Formula & Space group & Case & Functional & Remark & ²⁹Si principal hyperfine coupling constant (smallest in magnitude) [MHz] & ²⁹Si hyperfine parameter A$_{2}$ (principal values ordered by magnitude) [MHz] & ²⁹Si HF tensor principal value A$_{ii}$ (largest in magnitude) [MHz] \\
\hline
4H-CSi & - & molybdenum substitutional on silicon, 4H polytype, charge 0, spin 1, on the quasi-cubic site of Si, about C3v symmetry, nucleus: Si with 4 C at 1.86 to 1.89 Å, 3.12 Å from the atom with the most spin, mean of 9 alike & HSE06 & the isotropic part lacks core polarization & -22.0 & -22.1 & -26.5 \\
diamond cubic Si & Fd-3m & interstitial Ti, charge 0, spin 1, about C3v symmetry, nucleus: Si with 4 Si at 2.33 to 2.41 Å and 1 Ti at 2.47 Å, 2.47 Å from the atom with the most spin, mean of 3 alike & HSE06 & the ground state is unsure; rough, as it's sensitive to the k-mesh; the isotropic part lacks core polarization & 10.8 & 14.7 & 14.7 \\